At the DFT (r2SCAN) level, fcc Cu symmetric tilt Σ5 (310)/[001] GB with Se solute (1 solute atom per 0.81 nm²) (remark: not checked against measurements) shows a surface segregation energy from a substitutional site in bulk Cu, solute left at its as-cleaved site (negative if bound) of -2.82 eV.